At the r²SCAN on HSE06 geometries level, the osmium interstitial in Si (charge +1, spin 1/2, about D2d symmetry, nucleus: Si with 4 Si at 2.36 to 2.40 Å and 1 Os at 2.71 Å, 2.71 Å from the atom with the most spin, mean of 4 alike) (remark: sensitive to the k-mesh) shows an integrated spin magnetization in the atom's Voronoi volume of 0.000 electrons.